First-principles data

Within DFT (r2SCAN), an In atom (bonded to 6 O at 2.10 to 2.34 Å) in amorphous In-Ga-Zn oxide (In:Ga:Zn = 3:1:1) (defect-free, quenched sample 6) (remark: such values missed their lab check, which had only other elements; a learned potential made the glass) is found to have a quadrupole coupling constant C_Q of ¹¹⁵In of 175 MHz and an EFG asymmetry parameter η of 0.82.

Within DFT (r2SCAN), an In atom (bonded to 4 O and 1 H; to 5 O without the defect; 1.87 Å from the defect) at interstitial H (charge -1; as H on metal; nearest metals Ga at 1.6 Å, In at 1.9 Å, Ga at 2.9 Å, Ga at 3.3 Å and In at 3.6 Å) in a-InGaO (In:Ga = 1:2) (remark: such values missed their lab check, which had only other elements; a learned potential made the glass; usually not the lowest form at this charge) is found to have a quadrupole coupling constant C_Q of ¹¹⁵In of 213 MHz and an EFG asymmetry parameter η of 0.76.

Within HSE06 on r²SCAN geometries, an In atom (bonded to 5 O; 3.24 Å from the defect) at interstitial H (charge -1; as H on metal; nearest metals Zn at 1.7 Å, In at 1.9 Å, In at 3.1 Å, Zn at 3.2 Å and In at 3.2 Å) in amorphous phase of In-Ga-Zn-O with 4:1:1 cation stoichiometry (remark: such values missed their lab check, which had only other elements; a learned potential made the glass; usually not the lowest form at this charge; the sign means little, as η is near 1) is found to have a quadrupole coupling constant C_Q of ¹¹⁵In of 164 MHz.

Within DFT (r2SCAN), an In atom (with a share of the trapped electrons; neighbours O at 2.10, 2.25, 2.25, 2.44 and 2.44 Å; nearest metal In at 2.78 Å; 3.85 Å from the defect) at interstitial H (charge -1; as a hydroxyl; nearest metals In at 2.7 Å, In at 2.7 Å, In at 2.9 Å, In at 3.3 Å and In at 3.3 Å) in a-InZnO (In:Zn = 5:1) (remark: such values missed their lab check, which had only other elements; a learned potential made the glass; metals trap two of the electrons, and in HSE06 such forms are almost never as stable as charge +1; includes a lasting rearrangement of the glass) is found to have a quadrupole coupling constant C_Q of ¹¹⁵In of -269 MHz and an EFG asymmetry parameter η of 0.49.

An In atom (bonded to 5 O; 3.81 Å from the defect) at an O vacancy (charge +2; the missing O was bonded to 1 Ga and 3 Zn; nearest metals Zn at 2.1 Å, Zn at 2.3 Å, Ga at 2.9 Å, Zn at 2.9 Å and Zn at 3.4 Å) in amorphous phase of In-Ga-Zn-O with 1:1:2 cation stoichiometry was studied in LAK on r²SCAN geometries (remark: such values missed their lab check, which had only other elements; a learned potential made the glass), where its quadrupole coupling constant C_Q of ¹¹⁵In equals 196 MHz.

Within LAK on r²SCAN geometries, an In atom (bonded to 5 O; to 6 O without the defect; 2.49 Å from the defect) at an O vacancy holding one H (charge +1; as H on metal; the missing O was bonded to 2 In and 2 Ga; nearest metals Ga at 1.8 Å, Ga at 2.1 Å, In at 2.5 Å, In at 2.6 Å and In at 3.6 Å) in amorphous In-Ga-Zn oxide (In:Ga:Zn = 3:2:1) (remark: such values missed their lab check, which had only other elements; a learned potential made the glass) is found to have a quadrupole coupling constant C_Q of ¹¹⁵In of -236 MHz.

An In atom (bonded to 6 O; to 5 O without the defect; 3.51 Å from the defect) at interstitial H (charge -1; as H on metal; nearest metals Zn at 1.7 Å, In at 1.9 Å, In at 2.7 Å, In at 3.1 Å and In at 3.2 Å) in a-InZnO (In:Zn = 2:1) was studied in DFT (r2SCAN) (remark: such values missed their lab check, which had only other elements; a learned potential made the glass; usually not the lowest form at this charge), where its quadrupole coupling constant C_Q of ¹¹⁵In equals -198 MHz and its EFG asymmetry parameter η equals 0.40.

Within HSE06 on r²SCAN geometries, an In atom (neighbours O at 2.07, 2.10, 2.14, 2.25 and 2.31 Å; nearest metal Ga at 3.28 Å; 3.21 Å from the defect) at an O vacancy (charge +2; the missing O was bonded to 3 In; nearest metals In at 2.7 Å, In at 2.7 Å, Ga at 2.8 Å, In at 2.9 Å and In at 3.2 Å) in a-InGaO (In:Ga = 1:1) (remark: such values missed their lab check, which had only other elements; a learned potential made the glass) is found to have a quadrupole coupling constant C_Q of ¹¹⁵In of 171 MHz and an EFG asymmetry parameter η of 0.18.

An In atom (bonded to 6 O; 3.23 Å from the defect) at an O vacancy with one H 4.1 Å away (charge -1; as H on metal; the missing O was bonded to 2 Ga and 1 Zn; the metals nearest to the vacant site are In at 2.0 Å, In at 2.1 Å, In at 2.4 Å, Ga at 2.8 Å and Ga at 3.5 Å) in amorphous InGaZnO4 was studied in HSE06 on r²SCAN geometries (remark: such values missed their lab check, which had only other elements; a learned potential made the glass; it may ionize in a larger cell; metals trap two of the electrons, and in HSE06 such forms are almost never as stable as charge +1), where its quadrupole coupling constant C_Q of ¹¹⁵In equals 177 MHz.

Within DFT (r2SCAN), an In atom (bonded to 6 O at 2.07 to 2.35 Å) in a-InGaO (In:Ga = 3:1) (pristine, quenched model 5) (remark: such values missed their lab check, which had only other elements; a learned potential made the glass) is found to have a quadrupole coupling constant C_Q of ¹¹⁵In of -207 MHz and an EFG asymmetry parameter η of 0.89.

Within DFT (r2SCAN), an In atom (bonded to 5 O; 3.91 Å from the defect) at an O vacancy holding two H (charge +2; as one H on metal and a hydroxyl; the missing O was bonded to 2 In and 1 Zn; nearest metals In at 1.8 Å, Zn at 2.5 Å, Zn at 2.7 Å, In at 2.8 Å and Zn at 3.2 Å) in amorphous phase of In-Ga-Zn-O with 2:1:2 cation stoichiometry (remark: such values missed their lab check, which had only other elements; a learned potential made the glass; the structure isn't a minimum in HSE06; includes a lasting rearrangement of the glass) is found to have a quadrupole coupling constant C_Q of ¹¹⁵In of 352 MHz and an EFG asymmetry parameter η of 0.45.

Within HSE06 on r²SCAN geometries, an In atom (bonded to 5 O; 3.08 Å from the defect) (the lower in coupling of 2 such) at an O vacancy with one H 3.6 Å away (charge -1; as H on metal; the missing O was bonded to 1 In, 2 Ga and 1 Zn; the metals nearest to the vacant site are Ga at 1.3 Å, In at 1.7 Å, Zn at 2.7 Å, Ga at 3.1 Å and Zn at 3.3 Å) in amorphous phase of In-Ga-Zn-O with 2:1:3 cation stoichiometry (remark: such values missed their lab check, which had only other elements; a learned potential made the glass; metals trap two of the electrons, and in HSE06 such forms are almost never as stable as charge +1) is found to have a quadrupole coupling constant C_Q of ¹¹⁵In of -276 MHz.

An In atom (bonded to 6 O; 2.74 Å from the defect) at interstitial H (charge +1; as a hydroxyl; nearest metals In at 2.7 Å, In at 2.7 Å, In at 2.7 Å, In at 3.2 Å and In at 3.2 Å) in amorphous phase of In-Ga-Zn-O with 10:1:1 cation stoichiometry was studied in DFT (r2SCAN) (remark: such values missed their lab check, which had only other elements; a learned potential made the glass; the structure isn't a minimum in HSE06), where its quadrupole coupling constant C_Q of ¹¹⁵In equals 306 MHz and its EFG asymmetry parameter η equals 0.32.

An In atom (bonded to 5 O; 3.96 Å from the defect) at an O vacancy (charge 0; the missing O was bonded to 1 In, 1 Ga and 2 Zn; nearest metals Ga at 1.4 Å, Zn at 1.6 Å, Zn at 1.7 Å, In at 2.7 Å and Zn at 3.3 Å) in amorphous phase of In-Ga-Zn-O with 5:1:6 cation stoichiometry was studied in DFT (r2SCAN) (remark: such values missed their lab check, which had only other elements; a learned potential made the glass), where its quadrupole coupling constant C_Q of ¹¹⁵In equals -263 MHz and its EFG asymmetry parameter η equals 0.66.

An In atom (bonded to 6 O; 2.52 Å from the defect) at an O vacancy (charge +2; the missing O was bonded to 1 In and 3 Ga; nearest metals Ga at 2.1 Å, Ga at 2.2 Å, Ga at 2.3 Å, In at 2.5 Å and Ga at 3.1 Å) in amorphous phase of In-Ga-Zn-O with 1:4:1 cation stoichiometry was studied in HSE06 on r²SCAN geometries (remark: such values missed their lab check, which had only other elements; a learned potential made the glass; includes a lasting rearrangement of the glass), where its quadrupole coupling constant C_Q of ¹¹⁵In equals 202 MHz.

An In atom (bonded to 6 O at 2.09 to 2.32 Å) in a-InGaO (In:Ga = 2:1) (pristine, quenched model 5) was studied in DFT (r2SCAN) (remark: such values missed their lab check, which had only other elements; a learned potential made the glass; the sign means little, as η is near 1), where its quadrupole coupling constant C_Q of ¹¹⁵In equals -199 MHz and its EFG asymmetry parameter η equals 0.96.

Within LAK on r²SCAN geometries, an In atom (neighbours O at 2.05, 2.16, 2.23 and 2.23 Å; H at 1.87 Å; nearest metal Zn at 3.13 Å; 1.87 Å from the defect) at an O vacancy with one H 3.6 Å away (charge -1; as H on metal; the missing O was bonded to 3 In and 1 Ga; the metals nearest to the vacant site are Zn at 1.5 Å, Ga at 1.6 Å, In at 2.5 Å, Zn at 2.8 Å and Zn at 3.5 Å) in amorphous phase of In-Ga-Zn-O with 3:1:2 cation stoichiometry (remark: such values missed their lab check, which had only other elements; a learned potential made the glass; it may ionize in a larger cell; metals trap two of the electrons, and in HSE06 such forms are almost never as stable as charge +1; the sign means little, as η is near 1) is found to have a quadrupole coupling constant C_Q of ¹¹⁵In of -133 MHz and an EFG asymmetry parameter η of 0.90.

An In atom (bonded to 5 O at 2.13 to 2.23 Å) in a-InZnO (In:Zn = 1:5) (pristine, quenched model 4) was studied in HSE06 on r²SCAN geometries (remark: such values missed their lab check, which had only other elements; a learned potential made the glass; the sign means little, as η is near 1), where its quadrupole coupling constant C_Q of ¹¹⁵In equals -136 MHz.

Within HSE06 on r²SCAN geometries, an In atom (bonded to 6 O; 2.64 Å from the defect) at interstitial H (charge +1; as a hydroxyl; nearest metals Zn at 2.5 Å, Zn at 2.6 Å, Zn at 2.6 Å, In at 2.6 Å and In at 2.8 Å) in a-InZnO (In:Zn = 1:1) (remark: such values missed their lab check, which had only other elements; a learned potential made the glass) is found to have a quadrupole coupling constant C_Q of ¹¹⁵In of -285 MHz.

An In atom (bonded to 4 O; to 5 O without the defect; 3.79 Å from the defect) at an O vacancy holding one H (charge +1; as H on metal; the missing O was bonded to 1 In, 1 Ga and 2 Zn; nearest metals Zn at 1.9 Å, Zn at 2.0 Å, Ga at 2.1 Å, In at 2.4 Å and In at 3.3 Å) in amorphous phase of In-Ga-Zn-O with 2:3:1 cation stoichiometry was studied in HSE06 on r²SCAN geometries (remark: such values missed their lab check, which had only other elements; a learned potential made the glass), where its quadrupole coupling constant C_Q of ¹¹⁵In equals 632 MHz.

An In atom (bonded to 5 O; 2.97 Å from the defect) at interstitial H (charge +1; as a hydroxyl; nearest metals In at 2.6 Å, Zn at 2.7 Å, In at 2.8 Å, Zn at 2.9 Å and In at 3.0 Å) in amorphous phase of In-Ga-Zn-O with 1:2:1 cation stoichiometry was studied in LAK on r²SCAN geometries (remark: such values missed their lab check, which had only other elements; a learned potential made the glass; the sign means little, as η is near 1), where its quadrupole coupling constant C_Q of ¹¹⁵In equals -260 MHz.

Within HSE06 on r²SCAN geometries, an In atom (bonded to 6 O; to 5 O without the defect; 3.67 Å from the defect) at an O vacancy holding two H (charge 0; as two H on metals; the missing O was bonded to 1 In, 1 Ga and 2 Zn; nearest metals Ga at 1.6 Å, Zn at 1.9 Å, In at 2.5 Å, Zn at 2.7 Å and Zn at 3.4 Å) in amorphous phase of In-Ga-Zn-O with 4:2:3 cation stoichiometry (remark: such values missed their lab check, which had only other elements; a learned potential made the glass) is found to have a quadrupole coupling constant C_Q of ¹¹⁵In of 373 MHz.

An In atom (bonded to 6 O; 3.96 Å from the defect) at interstitial H (charge +1; as a hydroxyl; nearest metals In at 2.6 Å, In at 2.6 Å, In at 2.6 Å, In at 2.7 Å and In at 2.8 Å) in amorphous In₂O₃ (a-In₂O₃) was studied in DFT (r2SCAN) (remark: such values missed their lab check, which had only other elements; a learned potential made the glass), where its quadrupole coupling constant C_Q of ¹¹⁵In equals 180 MHz and its EFG asymmetry parameter η equals 0.25.

An In atom (bonded to 4 O and 1 H; to 4 O without the defect; 2.02 Å from the defect) at interstitial H (charge -1; as H on metal; nearest metals Ga at 1.6 Å, In at 2.0 Å, In at 3.3 Å, Ga at 3.4 Å and Ga at 3.5 Å) in amorphous In-Ga oxide (In:Ga = 1:5) was studied in DFT (r2SCAN) (remark: such values missed their lab check, which had only other elements; a learned potential made the glass; usually not the lowest form at this charge), where its quadrupole coupling constant C_Q of ¹¹⁵In equals -283 MHz and its EFG asymmetry parameter η equals 0.33.